Simulation summary

| formula | symmetry | system | functional | remark | result |
|---|---|---|---|---|---|
| Ru2ZnAl3 (101) surface | P4/mmm, tetragonal | 11.7 Å film | TM | - | electronic density of states near the Fermi level (within about 0.2 eV) 0.320 states/eV per atom |
| Nb2MoCu | P4/mmm, tetragonal | W substituting for Mo (WMo), 1 in 8 | PBEsol | - | electronic density of states near the Fermi level (within about 0.4 eV) 0.750 states/eV per atom |
| Mg2Sc3GaO8 | Cm, monoclinic | S substituting for O (SO) (site 5 of 8), 1 in 16 | r2SCAN | - | lattice constant a 17.68 angstrom; b lattice parameter 3.356 angstrom; unit-cell parameter c 5.804 angstrom; doped-site bond distance d_avg, averaged over the 4 nearest neighbours 2.429 angstrom; atomic volume change ΔΩ/Ω0 4.750 % |
| Cr2GaN | P6_3/mmc, hexagonal | Ni substituting for Cr (NiCr), 1 in 16 | r2SCAN | - | electronic density of states near the Fermi level (within about 0.4 eV) 0.460 states/eV per atom; degree of spin polarisation around EF 14.86 %; total spin magnetic moment of the cell 34.28 μB; max. atomic spin moment ms 2.282 μB |
| Cd4SnSe5 | I4/mmm, tetragonal | - | r2SCAN | - | theoretical band-gap energy 0.00 eV |
| SrRu4Sb12 | Im-3 | Ge substituting for Sb, 1 in 24 | MACE-MPA-0 (machine-learned potential) | - | energy of substitution 0.53 eV |
| HfMoO4 | I4_1/amd, tetragonal | Sb substituting for Mo (SbMo), 1 in 4 | r2SCAN | doubtful | energy of substitution 2.70 eV |
| Ba2Se3 | P-1, triclinic | - | HSE06 | - | theoretical band-gap energy 2.08 eV |
| MoCo5Pt6 (001) surface | Immm, orthorhombic | 17.0 Å film | PBEsol | - | surface formation energy 2.54 J m-2 |
| SrNi2Ga2 (100) surface | I4/mmm, tetragonal | 12.4 Å film | HSE06 | doubtful: it includes the strain energy of another functional's geometry | surface formation energy 0.97 J m-2 |
| CdHgMg3Se5 | Cm, monoclinic | - | r2SCAN | - | energy at which optical absorption first reaches 10 per micrometre 3.061 eV; R at 589 nm 17.79 %; n at 589 nm 2.439; extinction coefficient κ (λ = 589 nm) 0.199; n at 193 nm 2.033; extinction coefficient κ (λ = 193 nm) 1.786 |
| Nb2C (diniobium carbide) | P-3m1, trigonal | - | vdW-DF-cx | - | electronic density of states near the Fermi level (within about 0.4 eV) 0.546 states/eV per atom |
| TlNiO3 (thallium nickelate) | Pnma, orthorhombic | (100) surface plane, 5.3 Å film | HSE06 | - | total magnetic moment per atom 0.20 μB per atom |
| Ba2ZnIn | I4/mmm, tetragonal | - | r2SCAN | - | elastic constant C33 37.66 GPa; elastic constant C44 19.30 GPa; Poisson's ratio (Voigt–Reuss–Hill average) 0.241; longitudinal sound velocity vl (polycrystalline) 2.911 km s⁻¹; vt (polycrystal) 1.701 km s⁻¹; θD^el 169.0 K |
| Sc4Pt2CuZn (11-20) surface | R-3m, rhombohedral | 11.5 Å film | HSE06 | - | electronic density of states near the Fermi level (within about 0.2 eV) 0.543 states/eV per atom |
| Hg3Zn5S6Se2 | P3m1, trigonal | Au substituting for Hg (AuHg) (site 3 of 3), 1 in 9 | PBEsol | - | energy of substitution 0.65 eV |